Calculated properties

compound; space group; system; functional; result
ScInTe2; R3m; As substituting for Te (site 1 of 2), 1 in 14; DFT (PBEsol); density of electronic states g(E) within roughly 0.4 eV on either side of the Fermi level 0.163 states/eV per atom
CaV2O5; P21/m; Cd substituting for V, 1 in 8; r²SCAN+rVV10; "net μ_spin per cell 1 Bohr magnetons; maximum local spin moment 0.748 Bohr magnetons"
zirconium nickel silicide (Zr2NiSi2); C2/m; -; DFT (PBEsol); Debye temperature (elastic) 496.9 K
HfCoNiGa; F-43m; (110) surface, 4.2 Å film; DFT (PBEsol); E_vac − E_F 3.94 eV